Simulation summary

According to PBEsol + Landauer transport, Co at the Σ7 (321)[-111] symmetric tilt grain boundary in bcc W (substituting for W, 1.06 solute atoms per nm²) (remark: the same calculation in r2SCAN missed its lab check on pure metals' clean boundaries; what a magnetic solute adds depends strongly on the functional; the functionals differ on the solute's moment; may not be converged; its magnetic state is unsure) has a ΔRA relative to the clean boundary of 0.050 fΩ m², an area-specific resistance of 1.16 fΩ m², an average probability of electron reflection of 51.4 % and a Landauer conductance divided by cross-sectional area of 0.4442 ×10¹⁵ S/m².

At the r2SCAN meta-GGA level, Ni_i diffusion along the Σ3 (111)[1-10] symmetric tilt boundary in NiAl (CsCl type) (remark: not checked against measurements) shows a segregation energy referenced to the identical defect in bulk NiAl (negative values favor segregation) of -3.67 eV.

According to r2SCAN-D4//ωB97X-D3(BJ), gaseous ZrCpH⁻ (quartet, anion of: (cyclopentadienyl)hydridozirconium) (remark: the doublet is spin-contaminated, so the true gap may differ much; a ground state's spin is unsure) has a ΔE_elec (doublet − quartet) of 0.17 eV.

At the rev-vdW-DF2 level, AlCl on Ir(111) (remark: this method missed its lab check) shows a ΔE_ads (negative for stable adsorption) of -3.56 eV and a formation energy, ΔE_form, using solid Al, HCl gas and H2 gas as references of -3.18 eV.

At the r2SCAN meta-GGA level, Zr at the Σ7 [-111] symmetric tilt boundary with a (321) boundary plane in bcc Mo (one solute per 0.93 nm² of boundary area) (remark: only its sign was checked against measurements) shows a Rice-Wang embrittlement energy per solute atom, signed negative for embrittlers and positive for cohesion enhancers, solute at its lowest-energy site on either fracture surface of -0.09 eV and a ΔW_sep (solute at its lowest-energy fracture-surface site) of -0.02 J m⁻².

According to ωB97M-V//r2SCAN+rVV10, GeCl4 adsorbed on OH-terminated amorphous SiO2 (4.1 OH nm⁻²) (adsorbed as the whole molecule, 0.69 per square nanometre) (remark: the same calculation in r2SCAN+rVV10 missed its lab check; one small patch, and a learned potential made the glass; the surface is metastable, as it has a lower form) has a binding energy to the surface (negative if bound) of -0.67 eV.

According to BEEF-vdW on rescaled rev-vdW-DF2 geometries, Hf in place of one Al atom 5.8 Å below the Al-terminated RuAl(100) surface (remark: the same calculation in rev-vdW-DF2 missed its lab check on pure metals) has a Hf_Al defect formation energy with chemical potentials from solid Hf and solid Al of -0.38 eV.

At the ωB97X-D3(BJ) level, gaseous B(NH2)2⁺ (singlet, cation of: diamidoboron) shows a zero-point energy of 1.546 eV, a lowest harmonic vibrational wavenumber of 360 cm^-1 and a highest harmonic vibrational frequency of 3632 cm^-1.

At the r2SCAN with HSE06 band edges + a polaron self-interaction correction level, Na on Ca's site in CaF2 (space group Fm-3m) (remark: this method missed its lab check on levels) shows a ZPL position for electron capture by a center of charge 0 of 6.82 eV, a reorganization energy for electron capture by the q = 0 defect of 2.96 eV, an average phonon energy for electron capture in charge state 0 of 51 meV, a HR factor S, lower limit (e⁻ capture, charge state 0) of 58.0, a classical electron capture barrier for charge state 0 of 1.26 eV and an emission linewidth at 300 K for electron capture by the 0 charge state of 1.05 eV.

At the LAK ΔSCF on r2SCAN geometries level, a Ga atom (with a share of the trapped electrons; neighbours O at 1.94, 2.00, 2.01 and 2.25 Å; nearest metal Ga at 3.10 Å; 1.8 Å from the defect) at an O vacancy (charge 0; the missing O was bonded to 1 In, 1 Ga and 1 Zn; nearest metals Ga at 1.8 Å, In at 2.1 Å, Zn at 2.4 Å, Ga at 2.8 Å and Ga at 3.2 Å) in glassy InGaZnO4 (remark: not checked against measurements; a learned potential made the glass; it may ionize in a larger cell) shows a core-electron binding energy shift ΔCEBE of Ga 2p from the Ga mean in the defect-free film of -0.45 eV.

According to ωB97M-V//ωB97X-D3(BJ), gaseous TaF⁻ (anion of: tantalum monofluoride) has a spin degeneracy of the electronic ground state of 4.

At the CCSD(T)//ωB97X-D3(BJ) level, the gas-phase dissociation SiMe2(NH2) → SiMe2 + NH2 (remark: not checked against measurements) shows a D_0 of 3.40 eV.

At the r2SCAN+rVV10 level, a free-standing (100) film of 9 cation layers cut from rock salt (Fm-3m) GaN (bare) (remark: the same calculation in HSE06 missed its lab check; the k-mesh can miss a band edge) shows an ionisation energy from the bulk band edge (mean of both faces) of 4.88 eV.

According to binary-encounter-Bethe (BEB) theory on Hartree-Fock orbitals with an ωB97M-V threshold, gaseous Nb(NtBu)Cl (name: (tert-butylimido)chloroniobium) (remark: not checked against measurements; Hartree-Fock's electronic state may differ from DFT's) has a maximum total ionisation cross section by electron impact of 20.6 Å² and an E(σ_max) for electron-impact ionization of 72 eV.

According to LDA on r2SCAN+rVV10 geometries, a shorted capacitor of wurtzite Al0.67Sc0.33N (0001) between Hf(0001) electrodes (8 cation planes thick, ordered alloy with zigzag chains of the rarer cation, hcp Hf strained to fit the film, single domain) (remark: not checked against measurements; an interface reacted; a band edge is near the Fermi level in r2SCAN+rVV10, so carriers may spill into the film) has an internal electric field along the film normal (positive along the polarization) of 3.8 MV/cm.

At the transition-state theory on rev-vdW-DF2//r2SCAN+rVV10 level, the reaction O-[C3H9Si]* + HfCl4 → O-HfCl3* + [C3H9Si]Cl at a full inhibitor layer of (dimethylamino)trimethylsilane (bound by SiMe3(NMe2) + H* → SiC3H9* + C2H7N; 3.9 per nm²) on non-crystalline Ta2O5 with 4.7 surface OH groups per square nanometer (1.27 nm² surface unit cell, gas-phase pressure of 10 Pa) (remark: not checked against measurements; a higher saddle may lie on the way; one patch of a glass that a learned potential made; the slab has a lower form; with estimated vibrations) shows a log10 of the site-normalized net reaction rate in s⁻¹ at 150 °C, with competing channels neglected of -25.5, a log10 of the site-normalized net reaction rate in s⁻¹ at 250 °C, with competing channels neglected of -20.7 and a log10 of the site-normalized net reaction rate in s⁻¹ at 350 °C, with competing channels neglected of -17.4.